Calculated properties

α-cristobalite SiO2(101) with 4.9 single silanols per nm², band of the torsion of OH bonded to Si (one mode per cell) at the reacting site before the step O-Hf(C5H5)2Cl* + H2O → O-Hf(C5H5)2(OH)* + HCl (earlier: HfCp2Cl2 binds at O-H and loses Cl as HCl), 1.6 nm² cell
functional: r²SCAN+rVV10
remark: such values missed their lab check in r2SCAN+rVV10; less sure, as it couples to atoms that were held
ν̃_harm: 504 cm-1
harmonic band position after H → D exchange: 369 cm-1